Within HSE06+D3, ordered Al₀.₅Ga₀.₅Te (space group Cm) (+3% biaxial strain in the (001) plane, other dimensions held) is found to have a mean distance to the nearest neighbour of 2.582 Å, a shortest distance from Ga to its first shell of neighbours of 2.482 Å and a longest distance from Ga to its first shell of neighbours of 2.743 Å.

Within DFT-r2SCAN, TiZr2Cu (space group P4mm) (on the lattice of TiMo2Cu) is found to have a mean distance to the nearest neighbour of 2.633 Å and a mean distance from the Zr site to its 14 nearest neighbours of 2.896 Å.

Within DFT-PBEsol, cadmium germanium diarsenide (CdGeAs₂) (space group P4̄m2) (on the lattice of ZnGeAs2) is found to have a mean distance to the nearest neighbour of 2.421 Å and a mean distance from the Cd site to its 4 nearest neighbours of 2.489 Å.

Within DFT-HSE06, scandium(III) oxide (Sc₂O₃) (space group Pbca) (+3.6% biaxial strain in the (100) plane, other dimensions held) is found to have a mean distance to the nearest neighbour of 2.081 Å, a shortest distance from O to its first shell of neighbours of 2.075 Å and a longest distance from O to its first shell of neighbours of 2.336 Å.

HfMn₂As₂ (space group I4/mmm) (on the lattice of HfMn2P2) was studied in DFT-r2SCAN, where its mean distance to the nearest neighbour equals 2.334 Å and its mean distance from the As site to its 5 nearest neighbours equals 2.207 Å.

A sheet of ordered ZrS₀.₅Se₁.₅ was studied in DFT-r2SCAN, where its mean distance to the nearest neighbour equals 2.630 Å, its height between the outermost atoms equals 3.164 Å, its lattice constant a equals 3.781 Å, its lattice constant b equals 6.545 Å and its mean distance from the Zr site to its 6 nearest neighbours equals 2.666 Å.

WRu4 (space group I4/m) (on the lattice of WAl4) was studied in DFT-r2SCAN, where its mean distance to the nearest neighbour equals 2.664 Å and its mean distance from the Ru site to its 12 nearest neighbours equals 2.792 Å.

zeta′-Au₅Sn (+3% biaxial strain in the (0001) plane, other dimensions held) was studied in DFT-r2SCAN, where its mean distance to the nearest neighbour equals 2.960 Å, its shortest distance from Au to its first shell of neighbours equals 2.950 Å and its longest distance from Au to its first shell of neighbours equals 3.095 Å.

Ca2Sc3GaB4O14 (space group R3) (on the lattice of Ca2Al3GaB4O14) was studied in DFT-r2SCAN, where its mean distance to the nearest neighbour equals 1.536 Å and its mean distance from the Sc site to its 4 nearest neighbours equals 1.942 Å.

Within DFT-r2SCAN, IrRu₇ (space group Fm3̄m) (+2.25% shear strain between [110] and [001]) is found to have a mean distance to the nearest neighbour of 2.664 Å, a shortest distance from Ir to its first shell of neighbours of 2.664 Å and a longest distance from Ir to its first shell of neighbours of 2.707 Å.

Within DFT-r2SCAN, Ag₂SiS₃ (space group Cc) (on the lattice of Ag2GeS3) is found to have a mean distance to the nearest neighbour of 2.262 Å and a mean distance from the Si site to its 4 nearest neighbours of 2.173 Å.

Al6Se5S (space group P3m1) (+3% biaxial strain in the (0001) plane, other dimensions held) was studied in HSE06+D3, where its mean distance to the nearest neighbour equals 2.451 Å, its shortest distance from Se to its first shell of neighbours equals 2.464 Å and its longest distance from Se to its first shell of neighbours equals 2.465 Å.